Mg₄Au₂Zn (R3̄m) | DFT (r2SCAN) | V_zz at the Au nucleus -0.54 ×10²¹ V/m² | η of the EFG at Au 0.00 | size of the Au NMR quadrupolar coupling C_Q 7.19 MHz | position of the highest-frequency peak in the gold NQR spectrum 3.60 MHz
Ca₂Ni₃IrSb₄ (P4̄m2), Ir-193 Moessbauer spectrometry | DFT (r2SCAN) | QS(Ir) -1.24 mm/s | V_zz at the Ir nucleus -8.03 ×10²¹ V/m² | η of the EFG at Ir 0.00
YPS₄ (yttrium thiophosphate) (P1̄) | r²SCAN+rVV10 and r²SCAN | polaronic hole mass 2.3 m_e
Ba₂Pd₃AuIn₄ (P4̄m2) | DFT (r2SCAN) | size of the Au NMR quadrupolar coupling C_Q 293 MHz | position of the highest-frequency peak in the gold NQR spectrum 146 MHz
Sc₅CoAu₄ (P4/mmm) | r²SCAN with spin–orbit coupling | MAE per unit volume -0.46 MJ/m³ | E_MCA -0.53 meV per magnetic atom
BiTeSe₃ (P2₁/m) | r²SCAN with spin–orbit coupling (remark: The undoped crystal's own electrons and holes change the coefficient by 10 μV/K or more up to 10²¹ per cm³ at 300 K, up to 10²¹ at 600 K and up to 10²¹ at 900 K, and the second set's often at heavier doping and lower temperature too. Those values, of which some even have their sign reversed, hang on the overlap, and on giving electrons and holes the same relaxation time. r2SCAN can close a real gap. HSE06 gives these bands no gap) | Seebeck coefficient along the maximum-conductivity direction at zero doping and T = 300 K 3 μV K⁻¹ | Seebeck coefficient along the maximum-conductivity direction at zero doping and T = 600 K 4 μV K⁻¹ | Seebeck coefficient S of the undoped material at 300 K along the axis of second-highest conductivity -7 μV K⁻¹ | Seebeck coefficient S of the undoped material at 600 K along the axis of second-highest conductivity -8 μV K⁻¹
AuGeP (R3m) | DFT (r2SCAN) | V_zz at the Au nucleus -58.8 ×10²¹ V/m² | η of the EFG at Au 0.00 | size of the Au NMR quadrupolar coupling C_Q 778 MHz | position of the highest-frequency peak in the gold NQR spectrum 389 MHz
C22H8F8 (P-1), O on F's site, site 2i at 0.24 0.8 0.23 | r²SCAN+rVV10 with HSE06 band edges | zero-phonon line for hole capture in charge state -1 1.76 eV | lattice reorganization energy λ (h⁺ capture, initial q = -1) 0.20 eV | avg. phonon energy (h⁺ capture at q = -1) 139 meV | luminescence band maximum for radiative capture of a hole by the defect with charge -1 1.55 eV | luminescence band width at 300 K for capture of a hole by the defect with charge -1 0.40 eV
Sr₃TiMo₂O₉ (C2) | r²SCAN+U shifted to the HSE06 gap | refractive index at 589 nm 1.60
scheelite-type potassium tetraoxotechnetate(VII) (I4₁/a), tungsten-on-technetium substitution, at the chemical potential limit most favorable to the defect | r²SCAN with HSE06 band edges (remark: further charges may be stable) | defect formation enthalpy with the Fermi energy at midgap 1.62 eV
DyNiSb (F-43m), on the r2SCAN structure | G₀W₀@HSE06 (remark: 4f levels left out) | calculated smallest direct gap 1.57 eV
YAg₂ScO₄ (P3̄m1), negative charge carriers (e⁻) | r²SCAN with spin–orbit coupling | maximum S²σ/τ at 900 K for abs(S) ≥ 100 μV/K 20 ×10¹⁰ W/(m K² s)
La2Pd3AuAs4 (P-4m2) | DFT (r2SCAN) | V_zz at the Au nucleus -1.09 ×10²¹ V/m² | η of the EFG at Au 0.00
MnAl₂ (C2/c) | r²SCAN with spin–orbit coupling | MAE per unit volume 0.023 MJ/m³ | E_MCA 0.0060 meV per magnetic atom
AgCuVO₄ (I4̄) | DFT (r2SCAN) | root-mean-square displacement of silver along the c axis at 298 K 0.178 angstrom | Ag RMS displacement ⊥ c at 298 K 0.112 angstrom | root-mean-square displacement of copper along the c axis at 298 K 0.141 angstrom | Cu RMS displacement ⊥ c at 298 K 0.094 angstrom | root-mean-square displacement of vanadium along the c axis at 298 K 0.127 angstrom | V RMS displacement ⊥ c at 298 K 0.087 angstrom
Ba₄ZrTi₃O₁₂ (R3̄m), negative charge carriers (e⁻) | HSE06 with spin–orbit coupling | maximum PF/τ at 300 K 4.1 ×10¹⁰ W/(m K² s)